When neutral V_Te (site 1 of 4) in ordered W0.25Mo0.75Te2 (P-6m2) (36-atom cell) is calculated with LDA, the net spin moment of the cell is 1.999 μB and the largest spin moment on one atom is 0.649 μB.
When neutral Mn_i in manganese sulfide (Cmc21) (32-atom cell) is calculated with PBE, the net spin moment of the cell is 3 μB and the largest spin moment on one atom is 3.867 μB.
We ran PBEsol on Ga substituting for Be in BeF2 (P6222) (1 in 9) and found that its net spin moment of the cell is 1 μB.
When Pb_Bi in rhombohedral bismuth ferrite (R3c) (1 in 6) is calculated with PBEsol, the net spin moment of the cell is 1.004 μB and the largest spin moment on one atom is 3.596 μB.
When I substituting for Se in antifluorite Li2Se (Fm-3m) (1 in 16) is calculated with PBE (remark: doubtful), the net spin moment of the cell is 0.185 μB and the largest spin moment on one atom is 0.001 μB.
We ran PBEsol on Zr_Lu (site 1 of 3) in YLuO3 (P3m1) (16.7% Zr) (remark: doubtful) and found that its net spin moment of the cell is 0.245 μB and its largest spin moment on one atom is 0.117 μB.
When Co substituting for Os in FeSi-type OsSi (P213) (12.5% Co) is calculated with PBE, the net spin moment of the cell is 1 μB and the largest spin moment on one atom is 0.753 μB.
We ran PBE on Cd_Bi in a sheet of GeBi2Te4 (under +1% of biaxial strain in its plane, 1 in 8) (remark: doubtful) and found that its net spin moment of the cell is 0.956 μB.
We ran r2SCAN+rVV10 on N_O (site 3 of 3) in HfSn3O8 (C222) (4.17% N) and found that its net spin moment of the cell is 1 μB and its largest spin moment on one atom is 0.624 μB.
We ran PBE on N_O (next to 1 Si) in ordered HfGe0.5Si0.5O4 (I-4m2) (12.5% N) and found that its net spin moment of the cell is 1 μB and its largest spin moment on one atom is 0.514 μB.
When Zn_In in ordered In0.25Ga0.75S (P3m1) (1 in 4) is calculated with optB88-vdW (remark: doubtful), the net spin moment of the cell is 0.000 μB and the largest spin moment on one atom is 0.000 μB.
We ran PBEsol on Br_S (site 2 of 2) in dipotassium disulfide (P-62m) (5.56% Br) (remark: doubtful) and found that its net spin moment of the cell is 0.492 μB and its largest spin moment on one atom is 0.310 μB.
We ran PBE on C_N (site 2 of 2) in beta-silicon nitride (1 in 16) and found that its net spin moment of the cell is 1 μB and its largest spin moment on one atom is 0.354 μB.
We ran TPSS on neutral F_i in ordered SnGe0.5Si1.5N4 (Imm2) (28-atom cell) (remark: doubtful) and found that its net spin moment of the cell is 0.473 μB and its largest spin moment on one atom is 0.043 μB.
We ran r2SCAN+rVV10 on a neutral Cu interstitial in GeSi2O6 (C2) (36-atom cell) and found that its net spin moment of the cell is 1 μB and its largest spin moment on one atom is 0.258 μB.
We ran PBEsol on Cd_In in ordered In0.25Al0.75As0.25Sb0.75 (R3m) (1 in 4) (remark: doubtful: the moment doesn't fit the electron count, so bands are partly filled on this k-mesh) and found that its net spin moment of the cell is 0.550 μB and its largest spin moment on one atom is 0.057 μB.
When a neutral Ta vacancy in ScTaO4 (Pc) (24-atom cell) is calculated with LDA, the net spin moment of the cell is 3 μB and the largest spin moment on one atom is 0.884 μB.
We ran r²SCAN on Sb substituting for Zn in Cs2MgZnF6 (Fm-3m) (1 in 4) and found that its net spin moment of the cell is 0.998 μB and its largest spin moment on one atom is 0.404 μB.
When Ta_Hf in 1T-hafnium diselenide (1 in 9) is calculated with PBEsol (remark: doubtful), the net spin moment of the cell is 0.000 μB and the largest spin moment on one atom is 0.000 μB.
When Bi substituting for Ge in Zn2SiGeAs4 (I-4) (1 in 4) is calculated with PBE (remark: doubtful), the net spin moment of the cell is 0.171 μB and the largest spin moment on one atom is 0.012 μB.
We ran PBEsol on neutral V_In (site 3 of 3) in In3GaAl2N6 (P1) (24-atom cell) (remark: doubtful: it relaxed to a cell whose proportions differ from the given one's by over 8%) and found that its net spin moment of the cell is 3 μB and its largest spin moment on one atom is 0.461 μB.
We ran rev-vdW-DF2+U on Ti substituting for Nb in NaNbO3 (R3c) (1 in 8) (remark: doubtful) and found that its net spin moment of the cell is 0.333 μB and its largest spin moment on one atom is 0.031 μB.
When O_Si in diamond cubic silicon (1 in 54) is calculated with r²SCAN (remark: doubtful), the net spin moment of the cell is 0.250 μB and the largest spin moment on one atom is 0.093 μB.
When As_Te in ordered GaTe0.5Se0.5 (P-6m2) (1 in 8) is calculated with PBE+D3(BJ) (remark: doubtful: the moment doesn't fit the electron count, so bands are partly filled on this k-mesh), the net spin moment of the cell is 0.773 μB and the largest spin moment on one atom is 0.055 μB.
We ran PBEsol on a neutral Al vacancy (site 4 of 4) in Al4P3Sb (R3m) (32-atom cell) and found that its net spin moment of the cell is 1.078 μB and its largest spin moment on one atom is 0.217 μB.
When Zr_Ta in tantalum pentoxide (Pbam) (1 in 8) is calculated with PBEsol, the net spin moment of the cell is 0.998 μB and the largest spin moment on one atom is 0.124 μB.
When Cd_In in ordered In0.5GaAl0.5O3 (R3) (1 in 4) is calculated with PW91, the net spin moment of the cell is 1 μB and the largest spin moment on one atom is 0.075 μB.
When Sc substituting for Cr in CuCrO2 (C2/m) (1 in 8) is calculated with PBEsol, the net spin moment of the cell is 3.001 μB and the largest spin moment on one atom is 2.686 μB.
We ran PBE on neutral V_Se (site 3 of 5) in Hf3SSe5 (P3m1) (63-atom cell) (remark: doubtful: the moment doesn't fit the electron count, so bands are partly filled on this k-mesh) and found that its net spin moment of the cell is 0.630 μB and its largest spin moment on one atom is 0.107 μB.
We ran r²SCAN on K_Ba in cubic barium chloride (12.5% K) (remark: doubtful: the moment doesn't fit the electron count, so bands are partly filled on this k-mesh) and found that its net spin moment of the cell is 0.897 μB and its largest spin moment on one atom is 0.063 μB.
We ran PBE on Zn substituting for Sb in a sheet of BiSbSeTe2 (14.3% Zn) (remark: doubtful: the moment doesn't fit the electron count, so bands are partly filled on this k-mesh) and found that its net spin moment of the cell is 0.701 μB and its largest spin moment on one atom is 0.033 μB.
We ran rev-vdW-DF2 on Sb_Se in ordered W0.5Mo0.5S1.5Se0.5 (R3m) (under -1.5% of biaxial strain in the (0001) plane (on the ordered crystal's own axes), 1 in 4) (remark: doubtful: the moment doesn't fit the electron count, so bands are partly filled on this k-mesh) and found that its net spin moment of the cell is 0.744 μB and its largest spin moment on one atom is 0.085 μB.